First-principles data

According to MACE-MPA-0 (machine-learned potential), HfNb2Mo3 (Cmmm) has a volume per atom of 17.5 Å³ per atom.
According to DFT (r2SCAN), Rb3KI4 (Cmmm) has a volume per atom of 49.2 Å³ per atom.
According to DFT-LDA, LiYRhBi (F-43m) has a volume per atom of 18.2 Å³ per atom.
At the HISS level, HfLu2Au (P4/mmm) shows a volume per atom of 24.2 Å³ per atom.
At the DFT (r2SCAN) level, Sc3Al2N5 (R-3m) (+1% biaxial strain in the (0001) plane) shows a volume per atom of 10.3 Å³ per atom.
According to optB88-vdW, RbNaH2 (Amm2) (remark: doubtful: the cell isn't fully relaxed) has a volume per atom of 19.1 Å³ per atom.
According to hybrid DFT (HSE06), VRu2Zn (P4/mmm) has a volume per atom of 13.2 Å³ per atom.
At the MS-PBEl level, LiVOsSi (F-43m) shows a volume per atom of 12.5 Å³ per atom.